According to r2SCAN+SOC, NbMo3W2CN5 [Pm] (remark: doubtful: it includes the strain energy of another functional's geometry) has an alloy formation enthalpy from the Pm parent compounds NbW₅CN₅ and NbMo₅CN₅ of -12.97 meV atom⁻¹.